First-principles data

* Si-site Cl at the commensurate WSi2(110)/TaN(0001) heterointerface, with tetragonal WSi2 and Ta-terminated TaN of WC type, ground-state solute site, one solute per 0.71 nm² of interface, lattice-matched at 4:9 surface cells with a 0.2° twist, TaN strained by 3.1% and 2.3%: r²SCAN (remark: an idealized interface, with no sites tried inside the TaN) solute-to-nearest-Ta distance for the Cl solute 2.33 Å, solute-to-nearest-W distance for the Cl solute 2.43 Å, solute-to-nearest-Si distance for the Cl solute 2.63 Å, solute-to-nearest-N distance for the Cl solute 2.94 Å, net Bader charge of the Cl solute -0.88 e, Cl solute Voronoi volume 14.9 Å3